compound, symmetry, functional, result
Gd2S3-type Sc2O3, Pnma, DFT-r2SCAN, average Bader charge of Sc 2.06 e; average Bader charge of O -1.37 e
K2AcPu3O12, "C2/m, no. 12", r²SCAN+U, average Bader charge of K 0.91 e; average Bader charge of Ac 2.36 e; average Bader charge of Pu 2.72 e; average Bader charge of O -1.03 e
Sc4Rh2PtZn, "R-3m, no. 166", DFT-r2SCAN, average Bader charge of Sc 1.58 e; average Bader charge of Rh -1.75 e; average Bader charge of Pt -1.96 e; average Bader charge of Zn -0.86 e
YFeNi4, "Cmmm, no. 65", DFT-r2SCAN, average Bader charge of Y 1.72 e; average Bader charge of Fe 0.16 e; average Bader charge of Ni -0.47 e
C13H11NO3S, "P-1, no. 2", r²SCAN+rVV10, average Bader charge of C 0.07 e; average Bader charge of H 0.12 e; average Bader charge of O -1.33 e; average Bader charge of N -1.44 e; average Bader charge of S 3.14 e
α-lanthanum sesquisulfide, -, r²SCAN+rVV10, average Bader charge of La 1.91 e; average Bader charge of S -1.27 e
Ba4Ta3VO12, "Im-3m, no. 229", r²SCAN+U, average Bader charge of Ba 1.57 e; average Bader charge of Ta 2.80 e; average Bader charge of V 1.66 e; average Bader charge of O -1.36 e
La2Cr2C2N, "C2/m, no. 12", DFT-r2SCAN, average Bader charge of La 1.46 e; average Bader charge of Cr 1.05 e; average Bader charge of C -1.69 e; average Bader charge of N -1.65 e
Ba6Rh2P, "C2/m, no. 12", r²SCAN+rVV10, average Bader charge of Ba 0.99 e; average Bader charge of Rh -2.00 e; average Bader charge of P -1.94 e
CrRh3Ir6, "P21/m, no. 11", DFT-r2SCAN, average Bader charge of Cr 1.07 e; average Bader charge of Rh 0.10 e; average Bader charge of Ir -0.23 e
VPd6Cd, "P4/mmm, no. 123", DFT-r2SCAN, average Bader charge of V 1.32 e; average Bader charge of Pd -0.31 e; average Bader charge of Cd 0.51 e
HfGeBr6, C2/m, r²SCAN+rVV10, average Bader charge of Hf 2.30 e; average Bader charge of Ge 1.06 e; average Bader charge of Br -0.56 e
Rb2Cu(H2P2O7)2·2H2O, "P-1, no. 2", r²SCAN+U, average Bader charge of Rb 0.92 e; average Bader charge of Cu 1.39 e; average Bader charge of H 0.65 e; average Bader charge of P 3.87 e; average Bader charge of O -1.49 e
Li2AgPuBr8, "P-1, no. 2", r²SCAN+U, average Bader charge of Li 0.91 e; average Bader charge of Ag 0.65 e; average Bader charge of Pu 2.11 e; average Bader charge of Br -0.57 e
CaSe2, "Pa-3, no. 205", r²SCAN+rVV10, average Bader charge of Ca 1.51 e; average Bader charge of Se -0.75 e
TiPd6Cu, P4/mmm, DFT-r2SCAN, average Bader charge of Ti 1.61 e; average Bader charge of Pd -0.31 e; average Bader charge of Cu 0.28 e